DFT results

Cr3Si-type Mo3Be by PBE => net magnetization 0.00 μB/atom
ZnBeBr4 (space group I-4) by r2SCAN => net magnetization 0.00 μB/atom
titanium nitride (TiN) by r2SCAN => net magnetization 0.00 μB/atom
SrNiPF (space group P4/nmm) by r2SCAN => net magnetization 0.00 μB/atom
PbIn3F5 (space group R32) by optB86b-vdW => net magnetization 0.00 μB/atom
SrYRh4 (space group F-43m) by r2SCAN => net magnetization 0.00 μB/atom
Li4SrPt (space group P6/mmm) by r2SCAN => net magnetization 0.00 μB/atom
Ca3Bi2Si3O12 (space group Ia-3d) by r2SCAN => net magnetization 0.00 μB/atom
InI2Br (space group I4/mmm) by r²SCAN+rVV10 => net magnetization 0.00 μB/atom
CsRbO (space group R3m) by r²SCAN+rVV10 => net magnetization 0.00 μB/atom
SrY4Se5 (space group R-3m) by r²SCAN+rVV10 => net magnetization 0.00 μB/atom
Ti5Ru6Sb3 (space group R3m) by r2SCAN => net magnetization 0.00 μB/atom
niobium oxide diiodide (NbOI2) (space group C2) by rev-vdW-DF2 => net magnetization 0.00 μB/atom
CdSnS2 (space group R-3m) by r2SCAN => net magnetization 0.00 μB/atom
RbB2F7 (space group C2) by PBE0 => net magnetization 0.00 μB/atom
BaB3C3 (space group P-62m) by r2SCAN => net magnetization 0.00 μB/atom
LiPb3BiO5 (space group Cm) by HSE06 => net magnetization 0.00 μB/atom
weberite-type Y3TaO7 (space group C222_1) by r2SCAN => net magnetization 0.00 μB/atom
Li9Y (space group R-3m) by PBEsol => net magnetization 0.00 μB/atom
PrAcO2Te (space group Cmcm) by r2SCAN (remark: 4f moments left out) => net magnetization 0.00 μB/atom
BaC8 (space group P6/mmm) by r2SCAN => net magnetization 0.00 μB/atom
Li5TiN3 (space group Imm2) by r2SCAN => net magnetization 0.00 μB/atom
TlAgTe2 (space group I-4m2) by r2SCAN => net magnetization 0.00 μB/atom
ordered LiMg0.5Hg0.5 (space group F-43m) by r2SCAN => net magnetization 0.00 μB/atom
Cu2Al2Se3S (space group C2) by r2SCAN => net magnetization 0.00 μB/atom
SrGaH5 (space group R-3c) by r²SCAN+rVV10 => net magnetization 0.00 μB/atom
PtZn4Tl6S4 (space group P3m1) by r2SCAN => net magnetization 0.00 μB/atom
CdSe2O5 (space group C2/c) by r2SCAN => net magnetization 0.00 μB/atom
HoCu3Br6 (space group R3) by r2SCAN (remark: 4f moments left out) => net magnetization 0.00 μB/atom
SrCdSn2O6 (space group R3) by r2SCAN => net magnetization 0.00 μB/atom
BaCu4As2 (space group R-3m) by r2SCAN => net magnetization 0.00 μB/atom
lanthanum dichloride (LaCl2) (space group I4/mmm) by r2SCAN => net magnetization 0.00 μB/atom